crystal; space group; theory; remark; formation energy from the elements [eV per atom]
Cl₆Nb₂Zn; C2/m, No. 12; r²SCAN+D3(BJ)+SOC; -; -1.39
F₄Rb₂V; I4/mmm, No. 139; r²SCAN+D3(BJ); doubtful: it includes the strain energy of another functional's geometry; -3.07
HgZnTe2; P-4m2; MACE-MPA-0 (machine-learned potential); -; -0.33
AgAu₃Mg₂Y₂; I4mm, No. 107; PET-MAD-S 1.6 (machine-learned potential); -; -0.64
Al₃InP₂Sb₂; Cmm2, No. 35; HSE06; -; -0.38
BaPb₃Te₄; Cmmm, No. 65; PET-OMAD-S (machine-learned potential); -; -0.69
MgZnGaAl2; I4mm; HSE06; doubtful: it includes the strain energy of another functional's geometry; -0.04
Zr2RuVN4; P3m1; MS-B86bl; -; -0.62
NbS₄Sc; P2/c, No. 13; OFR2; -; -1.33
BS; Fmm2, No. 42; r²SCAN+D3(BJ); -; -0.53
Ge₂HfSb₂Zr; P4mm, No. 99; BEEF-vdW; -; -0.49
MgCdHg2Te4; Cm; LDA; -; -0.36
Fe₂Ni₃Pt; P4/mmm, No. 123; SevenNet-l3i5 (machine-learned potential); -; -0.09
MgRhSc; P6̄2m, No. 189; vdW-DF3-opt1; -; -0.61
Mo₃Se₂Te₆Ti; P3m1, No. 156; LDA; doubtful: it includes the strain energy of another functional's geometry; -0.41
GeHf₂S₄Se₂; Cm, No. 8; SevenNet-0+D3(BJ) (machine-learned potential); -; -1.17
Mo₅Sb₂Ti; P4̄m2, No. 115; r²SCAN+SOC; -; -0.09
PdPt2Te3Se3; R3; PET-OMAD-S (machine-learned potential); doubtful: it includes the strain energy of another functional's geometry; -0.36
BaSSrTe; R3m, No. 160; rSCAN; -; -2.19
AsCuS₂; Pnma, No. 62; mBEEF; doubtful: it includes the strain energy of another functional's geometry; -0.17
Al₃LaPt₄; R3̄m, No. 166; PET-OMat-S (machine-learned potential); -; -1.09
InS₂Sc; R3̄m, No. 166; PET-OMAD-S (machine-learned potential); -; -1.35
HgMg₂Se₅Zn₂; R3m, No. 160; LDA; doubtful: it includes the strain energy of another functional's geometry; -0.76
GaNi₂Ta₂; Cmmm, No. 65; HSE06; doubtful: it includes the strain energy of another functional's geometry; -0.26
CaF₆W; P312, No. 149; RPA@r²SCAN; -; -3.04
CdTaN2; P4/mmm; PET-OMat-S (machine-learned potential); -; -0.07
CdZn4Te5; Imm2; PBEsol; -; -0.39
Ge₂Si₂WZr; C2/m, No. 12; HSE06; doubtful: it includes the strain energy of another functional's geometry; -0.22
GaLiPt; P6₃/mmc, No. 194; MS0; -; -0.75
RuSiY; P6̄m2, No. 187; RPA@r²SCAN; -; -0.60
CsNa₂RbS₂; P4mm, No. 99; PET-OMAD-S+D3(BJ) (machine-learned potential); -; -1.24
CaCoCuLa; Amm2, No. 38; AM05; -; 0.01